Computed values

Compound; Symmetry; System; Theory; Onset of strong absorption (10 per μm) [eV]; Reflectance at 589 nm [%]; Refractive index at 589 nm; Extinction coefficient at 589 nm; Refractive index at 193 nm; Extinction coefficient at 193 nm; experimental value
orthorhombic tin monoselenide; Pnma; applied [100]–[010] shear of +2.4%; DFT-HSE06; 1.774; 46.21; 4.988; 1.112; 1.222; 2.473; unstrained SnSe (orthorhombic distorted rock salt, Pnma): refractive index 3.9 (300 K)
Nb₂MoO₈; Cmm2; -; v2-sregTM; 2.723; 22.70; 2.820; 0.004; 1.490; 0.979; -
NaYSSe; R3m; applied [0001]–[11̄00] shear of +1.5%; DFT-r2SCAN; 3.328; 18.67; 2.522; 0.000; 2.258; 1.709; -
Mg₂La₃YO₈; Amm2; -; DFT-HSE06; 6.060; 12.95; 2.124; 0.000; 3.073; 0.397; -
Sn3PbO8; Pm; +2% biaxial strain in the (001) plane, other dimensions held; DFT-HSE06; 2.920; 16.72; 2.378; 0.108; 2.064; 0.731; -
InAl₂As₃; Cc; -; SCAN0; 3.726; 24.51; 2.961; 0.000; 2.119; 2.798; -
FrNa₂LiCu₂P₂; C2/m; -; DFT-PBEsol; 1.378; 34.43; 3.320; 1.261; 1.210; 1.353; -
HSbTe₂; C2/m; -; ωB97X; 5.776; 20.06; 2.622; 0.000; 4.897; 1.290; -
MnPt₃O₈; R3̄m; -; r2SCAN+rVV10; 2.341; 28.95; 3.296; 0.316; 1.581; 1.630; -
HfGeO₄ (hafnium germanate); Cmmm; (100) biaxial strain, ε_∥ = -3.6%, ε_⊥ = 0; DFT-r2SCAN; 5.863; 12.09; 2.066; 0.000; 2.584; 0.454; -
SrO2; Pnma; +1.6% biaxial strain in the (001) plane; TASK; 7.647; 5.080; 1.582; 0.000; 1.699; 0.027; -
W₃Se₃S₂Te; Cm; applied [100]–[010] shear of +2.25%; HSE06+D3; 2.402; 35.06; 3.903; 0.040; 2.538; 2.275; -
La₃O₄At; P4/mmm; -; LC-ωPBE; 9.806; 7.764; 1.772; 0.000; 1.909; 0.000; -
ZnN6; C2; at 4 GPa; vdW-DF2; 3.567; 15.84; 2.322; 0.000; 0.758; 1.853; -
Rb₂SnH₅F; I4mm; -; DFT-HSE06; 5.556; 6.630; 1.694; 0.000; 2.155; 0.424; -
Cd₂BiSbO₆; R3̄; -; GW (G₀W₀@r2SCAN); 4.001; 13.90; 2.189; 0.000; 2.154; 0.994; -